First-principles data

Within HSE06, Cs₂TlAlH₆ (Fm3̄m) is found to have a theoretical minimum vertical gap between the valence and conduction bands of 2.67 eV, a density of 4.81 g cm⁻³ and an energy relative to the most stable decomposition products of 81 meV per atom.
ScMgCu₂ (Fm3̄m) (wavelength: 250, thickness: 10) was studied in PBEsol, from the optical spectrum, where its plasma frequency ω_p of the free electrons equals 5.67 eV.